DD-r2SCAN gives a Sn_Y center in cubic yttrium sesquioxide [Ia-3] (Y site surrounded by 6 O atoms averaging 2.28 Å away, m_tot(q = -2) = 1 μB, m_tot(q = -3) = 0 μB) (remark: one charge is never the lowest (negative U); such values missed their lab check) an energy released on relaxing charge state -2 from the equilibrium geometry of charge state -3 to its own of 0.92 eV, a Huang–Rhys factor S for relaxation in charge state -2 from the geometry of charge state -3 of 22, an energy of the effective phonon mode at charge -2, 1D configuration coordinate for the -2/-3 transition of 34 meV, an energy released on relaxing charge state -3 from the equilibrium geometry of charge state -2 to its own of 0.91 eV, a Huang–Rhys factor S for relaxation in charge state -3 from the geometry of charge state -2 of 22 and an energy of the effective phonon mode at charge -3, 1D configuration coordinate for the -2/-3 transition of 33 meV.
HSE06 predicts that the Sn_Ga–Vac_As center in zinc-blende gallium monoarsenide [F-43m] (M_tot = 0 μ_B at q = +2, M_tot = 1 μ_B at q = +1) (remark: one charge is never the lowest (negative U); such values missed their lab check) has an energy released on relaxing charge state +2 from the equilibrium geometry of charge state +1 to its own of 0.35 eV, a Huang–Rhys factor S for relaxation in charge state +2 from the geometry of charge state +1 of 31, an energy of the effective phonon mode at charge +2, 1D configuration coordinate for the +2/+1 transition of 11 meV, an energy released on relaxing charge state +1 from the equilibrium geometry of charge state +2 to its own of 0.46 eV, a Huang–Rhys factor S for relaxation in charge state +1 from the geometry of charge state +2 of 36 and an energy of the effective phonon mode at charge +1, 1D configuration coordinate for the +2/+1 transition of 13 meV.
HSE06 gives an Al_B center in h-boron nitride [P63/mmc] (M_tot = 0 μ_B at q = 0, M_tot = 1 μ_B at q = -1) (remark: one charge is never the lowest (negative U); from an extrapolated curve; such values missed their lab check) an energy released on relaxing charge state -1 from the equilibrium geometry of charge state 0 to its own of 1.14 eV.
HISS predicts that the C_Si–Fe_i center in diamond cubic elemental silicon [Fd-3m] (spin state with total moment 3 μB for defect charge +1 and 2 μB for defect charge 0, metastable form of the defect at charge 0) (remark: the pair isn't bound at some charges; such values missed their lab check) has an energy released on relaxing charge state +1 from the equilibrium geometry of charge state 0 to its own of 0.05 eV, a Huang–Rhys factor S for relaxation in charge state +1 from the geometry of charge state 0 of 2.2, an energy of the effective phonon mode at charge +1, 1D configuration coordinate for the +1/0 transition of 25 meV, an energy released on relaxing charge state 0 from the equilibrium geometry of charge state +1 to its own of 0.04 eV, a Huang–Rhys factor S for relaxation in charge state 0 from the geometry of charge state +1 of 1.7 and an energy of the effective phonon mode at charge 0, 1D configuration coordinate for the +1/0 transition of 21 meV.
DD-r2SCAN predicts that a vacancy of Hf next to interstitial H in monoclinic HfO2 [P21/c] (net spin 0 μB at charge +1 and 1 μB at charge 0, in a metastable form at charge +1) (remark: may be a broken-symmetry spin state; from an extrapolated curve; such values missed their lab check) has an energy released on relaxing charge state +1 from the equilibrium geometry of charge state 0 to its own of 1.13 eV and a Huang–Rhys factor S for relaxation in charge state +1 from the geometry of charge state 0 of 38.
r2SCAN gives the Al_Si–Sn_Si center in low quartz (silicon(IV) oxide) (M_tot = 0 μ_B at q = -1, M_tot = 1 μ_B at q = -2) (remark: the same atoms are lower as another defect; the pair isn't bound at some charges; from an extrapolated curve; such values missed their lab check) an energy released on relaxing charge state -2 from the equilibrium geometry of charge state -1 to its own of 1.93 eV and a Huang–Rhys factor S for relaxation in charge state -2 from the geometry of charge state -1 of 65.
r2SCAN gives a Mg_Ge center in alpha-quartz germanium(IV) oxide [P3121] (M_tot = 1 μ_B at q = -1, M_tot = 0 μ_B at q = -2) (remark: such values missed their lab check) an energy released on relaxing charge state -1 from the equilibrium geometry of charge state -2 to its own of 0.63 eV, a Huang–Rhys factor S for relaxation in charge state -1 from the geometry of charge state -2 of 20, an energy of the effective phonon mode at charge -1, 1D configuration coordinate for the -1/-2 transition of 20 meV, an energy released on relaxing charge state -2 from the equilibrium geometry of charge state -1 to its own of 0.95 eV, a Huang–Rhys factor S for relaxation in charge state -2 from the geometry of charge state -1 of 31 and an energy of the effective phonon mode at charge -2, 1D configuration coordinate for the -1/-2 transition of 24 meV.
HISS predicts that a Mo_i center in corundum (aluminum(III) oxide) (M_tot = 3 μ_B at q = +3, M_tot = 2 μ_B at q = +2) (remark: the same atoms are lower as another defect; such values missed their lab check) has an energy released on relaxing charge state +3 from the equilibrium geometry of charge state +2 to its own of 1.43 eV, a Huang–Rhys factor S for relaxation in charge state +3 from the geometry of charge state +2 of 21, an energy of the effective phonon mode at charge +3, 1D configuration coordinate for the +3/+2 transition of 59 meV, an energy released on relaxing charge state +2 from the equilibrium geometry of charge state +3 to its own of 1.47 eV, a Huang–Rhys factor S for relaxation in charge state +2 from the geometry of charge state +3 of 21 and an energy of the effective phonon mode at charge +2, 1D configuration coordinate for the +3/+2 transition of 62 meV.
DD-r2SCAN predicts that the Hf_Si–Vac_N center in β-trisilicon tetranitride [P63/m] (N site surrounded by 3 Si atoms averaging 1.73 Å away, m_tot(q = +2) = 1 μB, m_tot(q = +1) = 0 μB) (remark: one charge is never the lowest (negative U); from an extrapolated curve; such values missed their lab check) has an energy released on relaxing charge state +2 from the equilibrium geometry of charge state +1 to its own of 1.37 eV.
HISS gives the Sn_C–Vac_C center in C (carbon) [Fd-3m] (M_tot = 2 μ_B at q = 0, M_tot = 1 μ_B at q = -1) (remark: such values missed their lab check) an energy released on relaxing charge state 0 from the equilibrium geometry of charge state -1 to its own of 0.04 eV, a Huang–Rhys factor S for relaxation in charge state 0 from the geometry of charge state -1 of 0.42, an energy of the effective phonon mode at charge 0, 1D configuration coordinate for the 0/-1 transition of 105 meV, an energy released on relaxing charge state -1 from the equilibrium geometry of charge state 0 to its own of 0.04 eV, a Huang–Rhys factor S for relaxation in charge state -1 from the geometry of charge state 0 of 0.42 and an energy of the effective phonon mode at charge -1, 1D configuration coordinate for the 0/-1 transition of 106 meV.
DD-r2SCAN gives the Be_Ga–F_N center in wurtzite gallium mononitride (M_tot = 1 μ_B at q = 0, M_tot = 0 μ_B at q = -1) (remark: one charge is never the lowest (negative U); such values missed their lab check) an energy released on relaxing charge state 0 from the equilibrium geometry of charge state -1 to its own of 1.16 eV, a Huang–Rhys factor S for relaxation in charge state 0 from the geometry of charge state -1 of 45, an energy of the effective phonon mode at charge 0, 1D configuration coordinate for the 0/-1 transition of 24 meV, an energy released on relaxing charge state -1 from the equilibrium geometry of charge state 0 to its own of 1.04 eV, a Huang–Rhys factor S for relaxation in charge state -1 from the geometry of charge state 0 of 32 and an energy of the effective phonon mode at charge -1, 1D configuration coordinate for the 0/-1 transition of 29 meV.
r2SCAN gives a Rh_In center in zinc-blende indium monophosphide (M_tot = 0 μ_B at q = +2, M_tot = 1 μ_B at q = +1) (remark: such values missed their lab check) an energy released on relaxing charge state +2 from the equilibrium geometry of charge state +1 to its own of 0.14 eV, a Huang–Rhys factor S for relaxation in charge state +2 from the geometry of charge state +1 of 9.0, an energy of the effective phonon mode at charge +2, 1D configuration coordinate for the +2/+1 transition of 13 meV, an energy released on relaxing charge state +1 from the equilibrium geometry of charge state +2 to its own of 0.15 eV, a Huang–Rhys factor S for relaxation in charge state +1 from the geometry of charge state +2 of 9.5 and an energy of the effective phonon mode at charge +1, 1D configuration coordinate for the +2/+1 transition of 14 meV.